Formula, Case, Theory, Remark, In 3d core-level binding energy shift relative to the In average in the defect-free film [eV]
glassy InGaZnO4, "In atom (with a share of the trapped electrons; neighbours O at 2.11, 2.13, 2.27 and 2.56 Å; nearest metal In at 2.94 Å; 3.6 Å from the defect) at interstitial H (charge -1; as a hydroxyl; nearest metals Zn at 2.2 Å, Ga at 2.2 Å, Ga at 2.6 Å, Zn at 2.8 Å and In at 3.1 Å)", HSE06 ΔSCF on r²SCAN geometries, "not checked against measurements; a learned potential made the glass; metals trap two of the electrons, and in HSE06 such forms are almost never as stable as charge +1; includes a lasting rearrangement of the glass; without the cell's charged background, about 0.2 eV higher per unit of positive charge", -0.37